| Crystal | Symmetry | Case | Functional | Remark | Result |
|---|---|---|---|---|---|
| La2Ir4GeSi3 | P-4m2 | -3.6% biaxial strain in the (001) plane | LAK | - | electronic density of states near the Fermi level (within about 0.2 eV) 0.538 states/eV per atom |
| YB6 | Pm-3m | +2% biaxial strain in the (110) plane, other dimensions held | r2SCAN | - | electronic density of states near the Fermi level (within about 0.2 eV) 0.123 states/eV per atom; ΔE vs. the undeformed cell 9.491 meV/atom; mean in-plane stress (negative in compression) 7.679 GPa |
| YPd4Cu2In | R-3m | - | HSE06 | doubtful | electronic density of states near the Fermi level (within about 0.2 eV) 0.366 states/eV per atom |
| YScAu2Si2 | P3m1 | keeping the YScAu2Ge2 lattice | r2SCAN | doubtful: the average over energy may be far from the value at the Fermi level itself, and can even change the other way | electronic density of states near the Fermi level (within about 0.2 eV) 0.356 states/eV per atom |
| Hg9Li | Pmmm | - | optB88-vdW | - | electronic density of states near the Fermi level (within about 0.2 eV) 0.259 states/eV per atom |
| CoAg7 | Fm-3m | keeping the CoPd7 lattice | HSE06 | - | electronic density of states near the Fermi level (within about 0.2 eV) 0.232 states/eV per atom; spin polarisation of the electronic states near the Fermi level 0.03 %; highest spin magnetic moment among all atomic sites 2.046 μ_B |
| 2H-tantalum disulfide | - | under uniaxial strain of -1.2% in the [1-100] direction | HSEsol+SOC | - | electronic density of states near the Fermi level (within about 0.2 eV) 0.514 states/eV per atom |
| Ta2Sn | P6_3/mmc | - | LDA | - | electronic density of states near the Fermi level (within about 0.2 eV) 0.823 states/eV per atom |
| WTa2VC3 | R3m | - | PBEsol | - | electronic density of states near the Fermi level (within about 0.2 eV) 0.427 states/eV per atom |
| WPt7 | Fm-3m | - | WC | doubtful | electronic density of states near the Fermi level (within about 0.2 eV) 1.329 states/eV per atom |
| Ba2In6Cd | P-3m1 | - | r2SCAN | - | electronic density of states near the Fermi level (within about 0.2 eV) 0.491 states/eV per atom |
| α-bismuth | - | under uniaxial strain of -0.75% in the [11-20] direction | PBEsol | doubtful: the k-mesh, or the interpolation on it, may be too coarse | electronic density of states near the Fermi level (within about 0.2 eV) 0.112 states/eV per atom |
| CuInSe2 (copper indium diselenide) | R-3m | under biaxial strain of +3% in the (0001) plane | r2SCAN | - | electronic density of states near the Fermi level (within about 0.2 eV) 0.452 states/eV per atom; Fermi-surface average of vF 4.087 10⁵ m/s; ΔE vs. the undeformed cell 14.32 meV/atom; mean in-plane stress (negative in compression) 3.656 GPa |
| Hf5Os4Co | P4/mmm | +3% biaxial strain in (001), no Poisson relaxation | HSE06 | doubtful | electronic density of states near the Fermi level (within about 0.2 eV) 0.182 states/eV per atom |
| Mg7Sn | Fm-3m | under biaxial strain of +2% in the (001) plane | HSE06 | - | electronic density of states near the Fermi level (within about 0.2 eV) 0.306 states/eV per atom |
| Mg2InAl2 | P2/m | - | PBEsol | doubtful | electronic density of states near the Fermi level (within about 0.2 eV) 0.381 states/eV per atom |
| Ni2Cu2Al3 | I4mm | under biaxial strain of -2.4% in the (001) plane | PBEsol | - | electronic density of states near the Fermi level (within about 0.2 eV) 0.320 states/eV per atom; ΔE vs. the undeformed cell 4.607 meV/atom; mean in-plane stress (negative in compression) -2.725 GPa |
| ordered Mg0.8Hg0.2Se | I4/mmm | - | r2SCAN | - | electronic density of states near the Fermi level (within about 0.2 eV) 0.071 states/eV per atom |
| D019 Ti3In | P63/mmc | - | optB86b-vdW | - | electronic density of states near the Fermi level (within about 0.2 eV) 1.008 states/eV per atom |
| EuPd5 | P6/mmm | - | PBEsol | - | electronic density of states near the Fermi level (within about 0.2 eV) 2.664 states/eV per atom; spin polarisation of the electronic states near the Fermi level 67.09 %; highest spin magnetic moment among all atomic sites 6.404 μ_B |
| YLuAu6 | Pmm2 | under uniaxial strain of -0.75% in the [001] direction | r²SCAN-L | - | electronic density of states near the Fermi level (within about 0.2 eV) 0.334 states/eV per atom |
| TiNi4In3 | I4/mmm | - | PBEsol | - | electronic density of states near the Fermi level (within about 0.2 eV) 0.436 states/eV per atom |
| Y2Rh5P2 | P4/mmm | - | HSE06 | doubtful | electronic density of states near the Fermi level (within about 0.2 eV) 0.356 states/eV per atom |
| L12 Pt3Al | - | +2% biaxial strain in (111), no Poisson relaxation | HSEsol | - | electronic density of states near the Fermi level (within about 0.2 eV) 0.524 states/eV per atom; Fermi-surface average of vF 5.232 10⁵ m/s |
| CaMgPd2Si2 | P-3m1 | - | optB88-vdW | - | electronic density of states near the Fermi level (within about 0.2 eV) 0.414 states/eV per atom |
| Ti7Bi | I4/mmm | +3% biaxial strain in (110), no Poisson relaxation | LDA | doubtful: the average over energy may be far from the value at the Fermi level itself, and can even change the other way | electronic density of states near the Fermi level (within about 0.2 eV) 1.420 states/eV per atom |
| Pt3AgCu4 | Pmm2 | under uniaxial strain of -3% in the [010] direction | BEEF-vdW | - | electronic density of states near the Fermi level (within about 0.2 eV) 0.465 states/eV per atom |
| Ti4WCu3 | P4/mmm | - | mBEEF | - | electronic density of states near the Fermi level (within about 0.2 eV) 0.784 states/eV per atom; spin polarisation of the electronic states near the Fermi level 4.29 %; highest spin magnetic moment among all atomic sites 0.826 μ_B |
| Ru2AgCu5 | P3m1 | under uniaxial strain of +3% in the [0001] direction | r2SCAN | - | electronic density of states near the Fermi level (within about 0.2 eV) 0.732 states/eV per atom; ΔE vs. the undeformed cell 7.488 meV/atom; axial stress under uniaxial loading (tensile positive) 6.212 GPa |
| La4PdPS2 | P2/m | - | r2SCAN | - | electronic density of states near the Fermi level (within about 0.2 eV) 0.580 states/eV per atom |
| YCo2Ge2 | I4/mmm | - | PBEsol | - | electronic density of states near the Fermi level (within about 0.2 eV) 0.623 states/eV per atom |
| HfCrAl6 | P4/mmm | - | r2SCAN | - | electronic density of states near the Fermi level (within about 0.2 eV) 0.307 states/eV per atom; spin polarisation of the electronic states near the Fermi level -31.66 %; highest spin magnetic moment among all atomic sites 2.976 μ_B |